Computed values

compound & case & method & remark & result \\
\hline
amorphous Si3N4 with 4.3 NH2 and 4.3 NH per nm² & reaction N-H* + Si2Cl6 → N-SiCl3* + SiHCl3, 1.16 nm² cell & ωB97M-V//r2SCAN+rVV10 & not checked against measurements; its edge-sharing tetrahedra may be unusually reactive; one patch of a glass that a learned potential made; the slab has a lower form & reaction energy to the adsorbed products, relative to the separated reactants -1.76 eV; ΔE, separated reactants → separated products -1.25 eV; desorption energy of the gaseous by-product 0.50 eV \\
amorphous HfO₂ with 6.7×10¹⁴ OH/cm² & tetrakis(tert-butoxo)hafnium adsorbed on a full inhibitor layer of bis(dimethylamino)dimethylsilane (bound by SiMe2(NMe2)2 + H* → SiC4H12N* + C2H7N; 1.7 per nm²), less one molecule per cell,, 1.19 nm² cell & r2SCAN+rVV10 & not checked against measurements; crowded by its periodic images; one patch of a glass that a learned potential made & E_ads of the molecule (negative = bound) -1.43 eV \\
Si (Fd-3m) with Pb on 1.56% of the Si sites (7.7×10²⁰ cm⁻³) & periodic array of neutral dopants, at the undoped r2SCAN lattice, no spin-orbit coupling & HSE06 on r2SCAN geometries & not checked against measurements & doped-to-undoped conduction band velocity ratio at the filling level for one electron per dopant, corrected for supercell band folding 1; spectral weight of the unfolded conduction band at the level corresponding to one electron per dopant 94 %; Pb character of the conduction band at the Fermi level corresponding to one electron per dopant 2.8 %; replaced-atom character of the undoped conduction band at the energy corresponding to a filling of one electron per dopant 1.6 % \\
amorphous In-Ga oxide (In:Ga = 1:5) & O atom (bonded to 1 In and 2 Ga at 1.80 to 2.22 Å), defect-free, quenched sample 1 & HSE06 on r2SCAN geometries & such values missed their lab check; a learned potential made the glass & ¹⁷O quadrupole coupling constant (C_Q) 5.81 MHz \\